- indium nitride, erbium replacing indium: DFT-HSE06 shortest Er–N bond length, q = 0 2.22 Å, magnitude of the Er displacement from its lattice site for defect charge 0 0.02 Å